First-principles data

## F15TiZr3 (C2/c)
r²SCAN+U results
electrons per atom (filled shells, Zr 4d): 1.4
band centre from the valence band top (filled shells, Zr 4d): -7.45 eV
electrons per atom (filled shells, Ti 3d): 1.9
band centre from the valence band top (filled shells, Ti 3d): -3.42 eV
electrons per atom (filled shells, F 2p): 5.6
band centre from the valence band top (filled shells, F 2p): -5.88 eV

## CuF5Zn (P21/c)
r2SCAN results
electrons per atom (filled shells, Cu 3d): 8.7
band centre from the valence band top (filled shells, Cu 3d): -3.44 eV
electrons per atom (filled shells, Zn 3d): 9.9
band centre from the valence band top (filled shells, Zn 3d): -3.12 eV
electrons per atom (filled shells, F 2p): 5.7
band centre from the valence band top (filled shells, F 2p): -2.44 eV

## Al2BaGeS6 (P1)
r2SCAN results
electrons per atom (filled shells, S 3p): 4.8
band centre from the valence band top (filled shells, S 3p): -1.93 eV

## AuBaSn2Zn (I-4m2)
r2SCAN results
electrons per atom (filled shells, Ba 5p): 6.0
band centre from the Fermi level (filled shells, Ba 5p): -13.81 eV
electrons per atom (filled shells, Au 5d): 9.7
band centre from the Fermi level (filled shells, Au 5d): -4.77 eV
electrons per atom (filled shells, Zn 3d): 10
band centre from the Fermi level (filled shells, Zn 3d): -7.57 eV

## YScInGa (P4mm)
r2SCAN results
electrons per atom (filled shells, Y 4d): 2.2
band centre from the Fermi level (filled shells, Y 4d): -2.16 eV
electrons per atom (filled shells, Sc 3d): 1.9
band centre from the Fermi level (filled shells, Sc 3d): -1.83 eV
electrons per atom (filled shells, In 5s): 1.2
band centre from the Fermi level (filled shells, In 5s): -6.05 eV

## PbRb2Sb2 (C2/m)
r²SCAN+rVV10 results
electrons per atom (filled shells, Sb 5s): 1.7
band centre from the valence band top (filled shells, Sb 5s): -8.81 eV
electrons per atom (filled shells, Sb 5p): 3.8
band centre from the valence band top (filled shells, Sb 5p): -2.02 eV

## Ge3Rh4Y4 (C2/c)
r2SCAN results
electrons per atom (filled shells, Y 4d): 2.0
band centre from the Fermi level (filled shells, Y 4d): -2.55 eV
electrons per atom (filled shells, Rh 4d): 8.4
band centre from the Fermi level (filled shells, Rh 4d): -2.65 eV
electrons per atom (filled shells, Ge 4s): 1.3
band centre from the Fermi level (filled shells, Ge 4s): -9.32 eV

## Ga2GeO6Sr (C2/c)
r2SCAN results
electrons per atom (filled shells, Ge 4p): 1.0
band centre from the valence band top (filled shells, Ge 4p): -4.14 eV
electrons per atom (filled shells, O 2p): 5.0
band centre from the valence band top (filled shells, O 2p): -2.12 eV